DFT results

crystal, space group, theory, result, measured
Lu3HfAs4, Cmmm, r2SCAN, theoretical band gap 0.00 eV, -
CuPt-ordered GaAlAs2, R3m, r2SCAN+rVV10, "r2SCAN phonon thermal conductivity in the a direction at 300 K from Boltzmann transport theory 46.26 W/(m·K); r2SCAN lattice thermal conductivity κL in the b direction at 300 K from the phonon Boltzmann equation 46.26 W/(m·K); lattice thermal conductivity along the c axis at 300 K (BTE, r2SCAN) 39.67 W/(m·K); phonon mean-free-path at a normalised accumulated thermal conductivity of 0.5 at 300 K (Peierls–Boltzmann equation, r²SCAN) 186.7 nm; isotopically pure average lattice thermal conductivity at 300 K (r2SCAN, BTE) 44.87 W/(m·K); four-phonon scattering fraction for heat-carrying modes at 300 K from the Boltzmann transport equation with r2SCAN 10.3 %", "Al0.5Ga0.5As (alloy, F-43m): thermal conductivity 11 W/(m K) (alloy)"
Ir₉La₂B₆, "P6/mmm, hexagonal", r2SCAN, formation energy per atom -0.67 eV/atom, -
SnMg₂SiN₄, "I4̄, tetragonal", r2SCAN, volume per atom 12.2 A^3/atom, -